According to optB88-vdW//rev-vdW-DF2, the reaction Ru(Me-amd)2(CO)2* → Ru(CH3NC(CH3)NCH2)(Me-amd)(CO)2* + H* on Ru(0001) precovered with 4.4 C2H5 per nm² (1.59 nm² cell, Me-amd: N,N'-dimethylacetamidinate) (remark: the same calculation in rev-vdW-DF2 missed its lab check on clean surfaces' barriers; the layer rearranges into a higher form than its reference, and a lower one may exist; the search may have missed a lower arrangement of the layer) has an activation energy from the adsorbed reactant of 0.62 eV and a TS energy vs. gas-phase reactant of -1.58 eV.

According to r2SCAN+rVV10//rev-vdW-DF2, the reaction Rh(C2H4)2(acac)* → Rh(C2H4)(acac)* + C2H4* on Rh(111) precovered with 5.7 NH per nm² (1.57 nm² cell, acac: acetylacetonate) (remark: the same calculation in rev-vdW-DF2 missed its lab check on clean surfaces' barriers; the barrier may be far too high, as the path may not begin at the reactant's lowest pose; DFT didn't follow the whole path; the slab's lower magnetic state isn't used) has an activation energy from the adsorbed reactant of 0.88 eV.

At the rev-vdW-DF2 level, the Ir(111) surface reaction Ir(cyclo[CCH2CH2CHCHCH2CH2CH])* → Ir* + cyclo[CCH2CH2CHCHCH2CH2CH]* in the presence of 3.9 N per nm² (surface cell area 1.03 nm²) (remark: this method missed its lab check on clean surfaces' barriers; a lower path may have been missed; DFT didn't follow the whole path; the saddle is mainly another motion than the bond's breaking) shows an activation energy from the adsorbed reactant of 2.99 eV.

At the r2SCAN+rVV10//rev-vdW-DF2 level, the reaction Al(N(CH3)2)(dmap)* → Al(N(CH3)2)* + dmap* on Al-terminated NiAl(100) (dmap: 1-dimethylamino-2-propoxide) (remark: the same calculation in rev-vdW-DF2 missed its lab check; only an estimate, as no saddle converged) shows an activation energy from the adsorbed reactant of 1.16 eV.

At the r2SCAN+rVV10//rev-vdW-DF2 level, Mo(PF3)6* dissociation into Mo(PF3)5* and PF3* on O-precovered Mo(110) (6.8 O/nm²) (surface cell area 1.75 nm²) (remark: the same calculation in rev-vdW-DF2 missed its lab check on clean surfaces' barriers) shows an activation energy from the adsorbed reactant of 1.53 eV and a TS energy vs. gas-phase reactant of 0.66 eV.